Compound  Case  Theory  Remark  Initial-state adsorption energy Ead (negative for binding) [eV]
hydroxylated α-cristobalite SiO2(101) (4.9 OH/nm², single silanols)  etch step (*O)3ZrF + HF(g) → (*O)2ZrF2···*OH (HF adding across the Zr-O back bond; Zr in place of the reacting Si atom), in-plane cell area of 1.63 nm²  HSE06-D3(BJ)//r2SCAN+rVV10 with a ωB97M-V cluster correction  not checked against measurements; a lower adsorbed state, with the proton already passed, may exist  -0.86